First-principles data

According to transition-state theory on ωB97M-V//r²SCAN+rVV10 (no better than guessing on published processes), the initial uptake of tricarbonyl(trimethylenemethane)ruthenium after the inhibitor acetylacetone (enol) (100 Pa; a layer with a one-molecule gap in each cell wherever it stays) on amorphous Si₃N₄ with 4.3 NH₂/nm² and 4.3 NH/nm² vs amorphous SiO₂ with 4.1 OH/nm² (precursor at 10 Pa) (remark: r2SCAN+rVV10 missed its lab check on sticking probabilities; first steps on ideal surfaces, not a film's selectivity; one patch of a glass that a learned potential made; the limits are for a further step that takes 1 s or no time; the reference surface relaxed to a lower form; the slab has a lower form; this approach missed its lab check on selectivity) has a lower bound of log10 of the Si₃N₄-to-SiO₂ uptake-rate ratio at 150 °C of -6.0, a lower bound of log10 of the Si₃N₄-to-SiO₂ uptake-rate ratio at 250 °C of -5.3, a lower bound of log10 of the Si₃N₄-to-SiO₂ uptake-rate ratio at 350 °C of -5.0, an upper limit of lg(R_Si₃N₄/R_SiO₂) at T = 150 °C of -4.7, an upper limit of lg(R_Si₃N₄/R_SiO₂) at T = 250 °C of -2.6 and an upper limit of lg(R_Si₃N₄/R_SiO₂) at T = 350 °C of 0.0.